First-principles data

Task: estimate the DFT (r2SCAN) result for SnZn3S2F6 (P-3m1, No. 164).
Answer: Zn 3d electron count per atom (filled states) 10, VBM-referenced center of mass of the occupied Zn 3d partial DOS -4.72 eV, Sn 5s electron count per atom (filled states) 0.5, VBM-referenced center of mass of the occupied Sn 5s partial DOS -7.44 eV, Sn 5p electron count per atom (filled states) 0.7 and VBM-referenced center of mass of the occupied Sn 5p partial DOS -4.88 eV

Task: estimate the DFT (r2SCAN) result for Ga8Rh3La3 (C2/m, No. 12).
Answer: Ga 4s electron count per atom (filled states) 1.1, occupied Ga 4s band center relative to the Fermi level -6.44 eV, Ga 4p electron count per atom (filled states) 2.0 and occupied Ga 4p band center relative to the Fermi level -3.02 eV

Q: What does r2SCAN+rVV10 give for La6ZnSb2 (P-62m)?
A: The Sb 5s electron count per atom (filled states) is 1.5, the occupied Sb 5s band center relative to the Fermi level is -9.35 eV, the Sb 5p electron count per atom (filled states) is 3.7 and the occupied Sb 5p band center relative to the Fermi level is -2.68 eV.

Task: estimate the DFT (r2SCAN) result for NbInBaO5 (C2/c, No. 15).
Answer: Ba 5p electron count per atom (filled states) 5.9, VBM-referenced center of mass of the occupied Ba 5p partial DOS -10.25 eV, In 5s electron count per atom (filled states) 0.5, VBM-referenced center of mass of the occupied In 5s partial DOS -4.85 eV, In 5p electron count per atom (filled states) 0.8 and VBM-referenced center of mass of the occupied In 5p partial DOS -2.87 eV

Q: What does DFT (r2SCAN) give for Ra2CmOsO6 (Fm-3m, No. 225)?
A: The O 2p electron count per atom (filled states) is 5.0 and the VBM-referenced center of mass of the occupied O 2p partial DOS is -3.45 eV.

Q: What does DFT (r2SCAN) give for Al2RuNi (P4/mmm, No. 123)?
A: The Ni 3d electron count per atom (filled states) is 8.9, the occupied Ni 3d band center relative to the Fermi level is -2.41 eV, the Ru 4d electron count per atom (filled states) is 7.7, the occupied Ru 4d band center relative to the Fermi level is -2.93 eV, the Al 3p electron count per atom (filled states) is 2.2 and the occupied Al 3p band center relative to the Fermi level is -4.51 eV.

Task: estimate the DFT (r2SCAN) result for Al3RhMg3Si2 (P-62m, No. 189).
Answer: Rh 4d electron count per atom (filled states) 8.7, occupied Rh 4d band center relative to the Fermi level -2.74 eV, Al 3p electron count per atom (filled states) 2.4, occupied Al 3p band center relative to the Fermi level -3.85 eV, Si 3p electron count per atom (filled states) 3.6 and occupied Si 3p band center relative to the Fermi level -2.91 eV

Q: What does DFT (r2SCAN) give for Pt6Y5 (Cmmm, No. 65)?
A: The Y 4d electron count per atom (filled states) is 1.9, the occupied Y 4d band center relative to the Fermi level is -2.87 eV, the Pt 5d electron count per atom (filled states) is 9.0 and the occupied Pt 5d band center relative to the Fermi level is -3.42 eV.

Q: What does DFT (r2SCAN) give for Ba3Lu2O7 (I4/mmm)?
A: The O 2p electron count per atom (filled states) is 5.0 and the occupied O 2p band center relative to the Fermi level is -1.49 eV.

Q: What does DFT (r2SCAN) give for MoNbTa4 (C2/m, No. 12)?
A: The Ta 5d electron count per atom (filled states) is 3.9, the occupied Ta 5d band center relative to the Fermi level is -1.82 eV, the Nb 4d electron count per atom (filled states) is 4.4, the occupied Nb 4d band center relative to the Fermi level is -1.74 eV, the Mo 4d electron count per atom (filled states) is 5.4 and the occupied Mo 4d band center relative to the Fermi level is -1.97 eV.

Task: estimate the DFT (r2SCAN) result for SnGa3Ni4Ca2 (P-4m2, No. 115).
Answer: Sn 5s electron count per atom (filled states) 1.4, occupied Sn 5s band center relative to the Fermi level -7.82 eV, Sn 5p electron count per atom (filled states) 3.0 and occupied Sn 5p band center relative to the Fermi level -3.34 eV

Task: estimate the DFT (r2SCAN) result for BiIn2Au2 (Cmc21, No. 36).
Answer: Au 5d electron count per atom (filled states) 9.6, occupied Au 5d band center relative to the Fermi level -5.01 eV, In 5s electron count per atom (filled states) 1.4, occupied In 5s band center relative to the Fermi level -5.10 eV, In 5p electron count per atom (filled states) 1.9 and occupied In 5p band center relative to the Fermi level -3.70 eV